Task: estimate the PBEsol on rescaled r2SCAN geometries result for cleavage through a sheet of Al on Ru sites in the (110) plane of RuAl (ruthenium monoaluminide) in Pm-3m, No. 221 (1.99 Al per nm² (1 per 4 primitive surface cells), neutral cell, cut between atomic planes 2.11 Å apart, Ru and Al outermost on both faces) (remark: not checked against measurements; may be of another magnetic state).
Answer: change in the relaxed work of separation per Al atom (its segregation energy from the crystal to the new surface, negative if it embrittles) -1.17 eV, relative change in the relaxed work of separation (from the pure crystal's) -7.4 % and relaxed work of separation (both faces together) 4.69 J/m²

Task: estimate the PBEsol on rescaled r2SCAN geometries result for cleavage through a sheet of Al on Cu sites in the (111) plane of Cu (copper) in Fm-3m, No. 225 (aluminum sheet concentration 18.09/nm², equivalent to 1 in each primitive planar cell, neutral supercell, split at an interlayer distance of 2.06 Å) (remark: the same calculation in r2SCAN missed its lab check).
Answer: change in the relaxed work of separation per Al atom (its segregation energy from the crystal to the new surface, negative if it embrittles) -0.22 eV and relative change in the relaxed work of separation (from the pure crystal's) -19.1 %

Q: What does RPBE on rescaled r2SCAN geometries give for cleavage through a sheet of Al on Mo sites in the (001) plane of MoSi2 (moly disilicide) in I4/mmm, No. 139 (C11b-type structure, Al coverage 2.44 nm⁻² (1 per 4 in-plane primitive cells), neutral supercell, cut across a 1.33 Å interplanar gap, both faces Si-terminated) (remark: not checked against measurements)?
A: The change in the relaxed work of separation per Al atom (its segregation energy from the crystal to the new surface, negative if it embrittles) is -1.74 eV, the relative change in the relaxed work of separation (from the pure crystal's) is -15.4 % and the relaxed work of separation (both faces together) is 3.68 J/m².